Computed values

| compound | symmetry | method | remark | result |
|---|---|---|---|---|
| monoclinic NH4SCN | P21/c | r2SCAN+rVV10 | - | mean Bader basin volume (C) 11.9 Å³; mean Bader basin volume (H) 2.8 Å³; mean Bader basin volume (N) 18.5 Å³; mean Bader basin volume (S) 29.8 Å³ |
| YbAg2Se2 | P-3m1 | r2SCAN meta-GGA | - | plasma frequency 0.59 eV; rms Fermi velocity 1.11 ×10⁵ m/s; resistivity times mean free path 229 ×10⁻¹⁶ Ω m²; lowest plasma frequency 0.51 eV; highest plasma frequency 0.73 eV; resistivity times mean free path along best axis 165 ×10⁻¹⁶ Ω m² |
| tetragonal Y-Pt-Ag compound Y2Pt2Ag | P4/mbm | r2SCAN meta-GGA | - | absorption of a small sphere in water (400 to 700 nm) 21 μm²/μm³; absorption of a small sphere in water (700 to 1350 nm) 5.7 μm²/μm³ |
| monoclinic Pd-Au-Zn compound Pd3Au2Zn2 | C2/m | r2SCAN meta-GGA | metallic, and in good metals electrons carry most of the heat | bulk over shear modulus 4.07; longitudinal sound speed 3.87 km/s; transverse sound speed 1.67 km/s; mean sound speed 1.88 km/s; Debye temperature 226 K; minimum lattice thermal conductivity 0.65 W/(m K) |
| orthorhombic Sc-Au-Zn compound Sc3Au2Zn9 | Immm | r2SCAN meta-GGA | - | mean Bader basin volume (Sc) 12.1 Å³; mean Bader basin volume (Au) 22.6 Å³; mean Bader basin volume (Zn) 16.8 Å³ |
| orthorhombic Ta2Mn21C6 (tantalum manganese carbide) | Fmm2 | r2SCAN meta-GGA | - | plasma frequency 1.07 eV; rms Fermi velocity 1.01 ×10⁵ m/s; resistivity times mean free path 47.2 ×10⁻¹⁶ Ω m²; lowest plasma frequency 1.04 eV; highest plasma frequency 1.12 eV; resistivity times mean free path along best axis 44.6 ×10⁻¹⁶ Ω m² |
| orthorhombic Sr2GeO4 | Pna21 | HSE06 hybrid DFT | - | computed least direct gap 5.47 eV; computed band gap with spin-orbit coupling 5.47 eV |
| hexagonal WMo2S6 (tungsten molybdenum sulfide) | P-6m2 | r2SCAN+rVV10 shifted to the HSE06 gap | - | refractive index at long wavelengths 3.35; electronic permittivity 11.2; refractive index at 589 nm 4.19; birefringence at long wavelengths 0.784; birefringence at 589 nm 1.683; onset of direct absorption at 1 per μm 2.11 eV |
| Li2Tl2PuSe4 | C2/m | r2SCAN+rVV10 | - | largest spin moment within a sphere 4.24 μB |
| La3Al2TiO9 | C2/m | r2SCAN+U | - | computed least direct gap 0.84 eV |
| monoclinic AgPtTe4 (silver platinum telluride) | P2/m | r2SCAN+rVV10 | - | resistivity times mean free path along worst axis 29.0 ×10⁻¹⁶ Ω m² |
| monoclinic Na2PbPuTe4 (sodium lead plutonium telluride) | P2/m | r2SCAN+rVV10 | - | hole mass (along c) 0.36 m_e; hole mass (along b) 0.81 m_e; hole mass (normal to the bc plane) 1.3 m_e |
| rhombohedral K4ScPa3Te8 (potassium scandium protactinium telluride) | R-3m | r2SCAN+rVV10 | - | volume 35 Å³ per atom |
| monoclinic CsNa2Fe3(P2O7)2Cl | C2/c | r2SCAN+U | - | nearest neighbours (P–O) 1.51 Å; nearest neighbours (Fe–O) 1.95 Å; nearest neighbours (Na–O) 2.35 Å; nearest neighbours (Fe–Cl) 2.49 Å; nearest neighbours (Cs–O) 3.19 Å |
| tetragonal Sr2Au4Ge3As | P-4m2 | r2SCAN meta-GGA | - | volume 22 Å³ per atom |
| FeAl(BO3)2 | R-3 | r2SCAN+U | - | mean spins with what they induce (Fe) 5 μB |